Formula & Space group & experiment & Method & Result \\
\hline
Ba₂CaWO₆ & R-3 & - & DFT-r2SCAN & density ρ 6.66 g/cc; energy relative to the most stable decomposition products -69 meV per atom; crystal binding energy relative to isolated atoms 6.19 eV atom⁻¹ \\
Ge₅Te₃Br₄ & Imm2 & - & optB86b-vdW & density ρ 5.11 g/cc; energy relative to the most stable decomposition products 54 meV per atom \\
CsCuS & Cmcm & - & r2SCAN+rVV10 & density ρ 3.88 g/cc; crystal binding energy relative to isolated atoms 3.55 eV atom⁻¹ \\
LiPd2Zn & Fm-3m & - & DFT-PBEsol & density ρ 9.01 g/cc; N(EF) 0.18 per eV per atom \\
NaBaNiSn & Cmcm & - & DFT-r2SCAN & density ρ 3.94 g/cc; crystal binding energy relative to isolated atoms 3.04 eV atom⁻¹; N(EF) 0.494 per eV per atom \\
KRhGeO₄ & Pnma & - & DFT-r2SCAN & density ρ 4.75 g/cc; energy relative to the most stable decomposition products -19 meV per atom; crystal binding energy relative to isolated atoms 4.67 eV atom⁻¹ \\
DySbOSe₂ & Pmn2₁ & - & DFT-r2SCAN & density ρ 6.64 g/cc; energy relative to the most stable decomposition products 25 meV per atom \\
rhombohedral NaNbO₃ & R3c & NaNbO3 (lueshite, Pbcm): density 4.575 g/cm³ (X-ray density) & r2SCAN+rVV10 & density ρ 4.60 g/cc; crystal binding energy relative to isolated atoms 6.07 eV atom⁻¹ \\
Bi₂S₃ & P-3m1 & Bi2S3 (Pnma): cohesive energy 1393.7 kJ/mol (298.15 K, enthalpy of atomisation at 298 K); Bi2S3 (bismuthinite, Pnma): density 6.78 g/cm³ & r2SCAN+rVV10 & density ρ 6.44 g/cc; energy relative to the most stable decomposition products 35 meV per atom; crystal binding energy relative to isolated atoms 3.28 eV atom⁻¹ \\
stannite Cu2HgSiTe4 & I-42m & density 6.5416 g/cm³ (tetragonal, calculated from X-ray cell) & r2SCAN+rVV10 & density ρ 6.53 g/cc; energy relative to the most stable decomposition products -5 meV per atom; crystal binding energy relative to isolated atoms 3.11 eV atom⁻¹ \\
PtSe₂ & R-3m & PtSe2 (P-3m1): density 9.53 g/cm³ & r2SCAN+D4 & density ρ 8.56 g/cc; energy relative to the most stable decomposition products 7 meV per atom \\
YbAuSb & P63mc & - & DFT-PBEsol & density ρ 11.75 g/cc; N(EF) 0.21 per eV per atom \\